Computed values

[HSE06] m-hafnium oxide, nearest-neighbor V_O–Nb_Hf pair, charge -2, spin 1/2, on the O site with 4 Hf at a mean 2.20 Å, about C1 symmetry, nucleus: O with 3 Hf at 2.12 to 2.15 Å and 1 Nb at 2.26 Å, 2.26 Å from the atom with the most spin: isotropic hyperfine parameter a for ¹⁷O = -1.88 MHz, anisotropic part b of the ¹⁷O hyperfine interaction (A∥ = a_iso + 2b) = -3.82 MHz, ¹⁷O CQ = -0.76 MHz, asymmetry parameter η = 0.59, local spin population from Voronoi analysis = 0.044 electrons, Np↑ − Np↓ in the atom's PAW sphere = 0.009 electrons